DFT results

r2SCAN+rVV10 predicts that beta-CSi has an E<sub>form</sub> of -0.32 eV atom⁻¹. Measurements on CSi (F-43m) find a formation enthalpy of -62.7 kJ/mol (3C, 298 K).
r2SCAN+U predicts that Ba<sub>2</sub>CeNiO<sub>6</sub> in Fm-3m, No. 225 has an E<sub>form</sub> of -2.65 eV atom⁻¹.
r²SCAN gives D88 Si<sub>3</sub>Zr<sub>5</sub> an E<sub>form</sub> of -0.87 eV atom⁻¹. Experiment gives it a formation enthalpy of -147 kcal/mol (hexagonal).
r²SCAN gives Ba<sub>2</sub>HP<sub>2</sub>Pd<sub>2</sub> in P2<sub>1</sub>, No. 4 an E<sub>form</sub> of -0.86 eV atom⁻¹.
r2SCAN+rVV10 gives O<sub>20</sub>Pb<sub>2</sub>SnTi<sub>7</sub> in P2/c, No. 13 an E<sub>form</sub> of -2.75 eV atom⁻¹.
r2SCAN+rVV10 gives monoclinic Ge<sub>2</sub>In<sub>2</sub>O<sub>7</sub> an E<sub>form</sub> of -1.89 eV atom⁻¹.
r²SCAN gives In<sub>4</sub>Pt<sub>3</sub> in C2/m, No. 12 an E<sub>form</sub> of -0.52 eV atom⁻¹.
r²SCAN predicts that Cd<sub>4</sub>Pd<sub>13</sub>Pr<sub>6</sub> in Im-3m, No. 229 has an E<sub>form</sub> of -0.77 eV atom⁻¹.